Compound	Space group	System	Theory	Calculated band gap [eV]	observed
PbGeSSe	No. 6	-1.2% biaxial strain parallel to (001)	PBE0	1.73	-
ZrCdO3	No. 161	-	AM05	2.58	-
zinc blende GaAs	-	+1.5% biaxial strain parallel to (001), zero out-of-plane strain	WC	0.00	unstrained GaAs (ZnS type, F-43m): band gap = 1.35 eV (298 K)
ZnInAl	P4mm	-	r2SCAN meta-GGA	0.00	-
SnGeO4	P2/c	-	DFT-LDA	1.62	-
diamond (C)	-	-	GW (G0W0 from PBE)	5.44	band gap = 5.4 eV (diamond, 300 K)
CdSr2TeS6	No. 87	-	DFT (PBEsol)	0.00	-
Ru2TaLi	No. 225	fixed LiWRu2 cell	DFT (PBE)	0.00	-
PtNi6	R-3m	spins ferromagnetic	DFT (PBE)	0.00	-
Mg4CBr4	No. 139	at a pressure of 3 GPa	GLLB-SC	2.94	-
FeVSb	No. 216	-	r2SCAN meta-GGA	0.60	-
MoZrS4	No. 187	under uniaxial strain of +1.5% in the [11-20] direction, other dimensions fixed	GFN1-xTB (tight binding)	0.42	-